Simulation summary

crystal, symmetry, case, method, result
cubic C, Fd-3m, under hydrostatic tension, PBEsol, stress under hydrostatic tension at 0.8% mean linear strain 10.3 GPa; stress under hydrostatic tension at 2% mean linear strain 24.0 GPa; stress under hydrostatic tension at 4% mean linear strain 42.5 GPa; stress under hydrostatic tension at 6% mean linear strain 56.7 GPa; stress under hydrostatic tension at 8% mean linear strain 67.2 GPa; stress under hydrostatic tension at 10% mean linear strain 74.7 GPa
hexagonal GaN, P6_3mc, "WZ, hydrostatic tensile loading", RPBE, stress under hydrostatic tension at 0.8% mean linear strain 3.65 GPa; stress under hydrostatic tension at 2% mean linear strain 8.38 GPa; stress under hydrostatic tension at 4% mean linear strain 14.5 GPa; stress under hydrostatic tension at 6% mean linear strain 18.9 GPa; stress under hydrostatic tension at 8% mean linear strain 21.8 GPa; stress under hydrostatic tension at 10% mean linear strain 23.6 GPa
cubic RuAl, Pm-3m, under hydrostatic tension, RPBE, stress under hydrostatic tension at 0.8% mean linear strain 4.41 GPa; stress under hydrostatic tension at 2% mean linear strain 10.1 GPa; stress under hydrostatic tension at 4% mean linear strain 17.6 GPa; stress under hydrostatic tension at 6% mean linear strain 22.9 GPa; stress under hydrostatic tension at 8% mean linear strain 26.6 GPa; stress under hydrostatic tension at 10% mean linear strain 29.1 GPa
cubic TiN, Fm-3m, under hydrostatic tension, RPBE, stress under hydrostatic tension at 0.8% mean linear strain 5.97 GPa; stress under hydrostatic tension at 2% mean linear strain 13.7 GPa; stress under hydrostatic tension at 4% mean linear strain 23.9 GPa